| compound | symmetry | theory | remark | ΔE_mix vs. C2/m In₂Ge₂O₇ and C2/m Y₂Ge₂O₇ [meV atom⁻¹] |
|---|---|---|---|---|
| YInGe₂O₇ | C2 | r2SCAN meta-GGA | doubtful: the cell and its end members may not have kept one structure | -2.495 |